We ran RPBE//rev-vdW-DF2 on the dissociation of adsorbed N2H4 into adsorbed NH2NH and H on Ru(0001) with 1.9 preadsorbed Cp ligands per nm² (surface cell area 1.59 nm²) (remark: not checked against measurements) and found that its surface reaction energy ΔE, each adsorbate in its own cell is -0.77 eV.

We ran r²SCAN+rVV10//rev-vdW-DF2 on the surface reaction RhH(PF3)3_ads → RhH(PF3)2_ads + PF3_ads over Rh(111) (remark: this method puts whole depositions too far uphill; a bond is so stretched that an adsorbate may be little more than its pieces; a ligand is bound by another atom than usual; the slab's lower magnetic state isn't used) and found that its surface reaction energy ΔE, each adsorbate in its own cell is -0.74 eV.